Q: What does DFT (PBEsol) give for trigonal GdLi$_{3}$Sb$_{2}$ (P$\bar{3}$m1, trigonal)?
A: The ΔE$_{f}$ is -0.9 eV/atom.

Q: What does r2SCAN meta-GGA give for Ge2PbS3 (P-3m1)?
A: The volumetric mass density is 5.691 g/cm3, the mean NN distance is 2.760 angstrom, the a-axis lattice constant is 3.933 angstrom, the lattice constant c is 9.770 angstrom and the average distance from the Pb site to its 6 nearest neighbors is 2.946 angstrom.